Task: estimate the PET-OMat-S (machine-learned potential) result for MnRu4Ga3 (R-3m) (remark: not the ground state).
Answer: elastic stiffness coefficient c44 86.91 GPa, Poisson's ratio (Hill) 0.289, vL (polycrystal) 5.656 km/s, S-wave velocity of the polycrystalline material 3.080 km/s and θD from elastic constants 427.5 K

Task: estimate the r2SCAN meta-GGA result for ZrTaNb2 (Fm-3m).
Answer: elastic stiffness coefficient c44 26.92 GPa, Poisson's ratio (Hill) 0.410, vL (polycrystal) 4.419 km/s, S-wave velocity of the polycrystalline material 1.726 km/s and θD from elastic constants 218.3 K

Q: What does PET-OMAD-S (machine-learned potential) give for ordered MgS0.5Te0.5 (P3m1)?
A: The elastic stiffness coefficient c44 is 8.97 GPa, the Poisson's ratio (Hill) is 0.379, the vL (polycrystal) is 4.271 km/s, the S-wave velocity of the polycrystalline material is 1.883 km/s and the θD from elastic constants is 209.6 K.

Task: estimate the BEEF-vdW result for LiTiPdAl (F-43m).
Answer: elastic stiffness coefficient c44 103.3 GPa, Poisson's ratio (Hill) 0.251, vL (polycrystal) 6.157 km/s, S-wave velocity of the polycrystalline material 3.548 km/s and θD from elastic constants 478.9 K

Q: What does PET-OMAD-S (machine-learned potential) give for Cu3NbSe3Te (R3m)?
A: The elastic stiffness coefficient c44 is 25.82 GPa, the Poisson's ratio (Hill) is 0.250, the vL (polycrystal) is 3.392 km/s, the S-wave velocity of the polycrystalline material is 1.958 km/s and the θD from elastic constants is 228.8 K.

Task: estimate the DFT-LDA result for Ca2MgNBi (P4/mmm).
Answer: elastic stiffness coefficient c44 68.18 GPa, Poisson's ratio (Hill) 0.183, vL (polycrystal) 5.187 km/s, S-wave velocity of the polycrystalline material 3.231 km/s and θD from elastic constants 389.9 K

Task: estimate the SevenNet-l3i5 (machine-learned potential) result for Lu2PtO2 (I4/mmm).
Answer: elastic stiffness coefficient c44 14.82 GPa, Poisson's ratio (Hill) 0.336, vL (polycrystal) 3.205 km/s, S-wave velocity of the polycrystalline material 1.595 km/s and θD from elastic constants 210.3 K

Q: What does DFT (PBEsol) give for MgCu2WO6 (R3)?
A: The elastic stiffness coefficient c44 is 50.66 GPa, the max. atomic spin moment ms is 0.658 μ_B, the Poisson's ratio (Hill) is 0.341, the vL (polycrystal) is 5.662 km/s, the S-wave velocity of the polycrystalline material is 2.778 km/s and the θD from elastic constants is 423.6 K.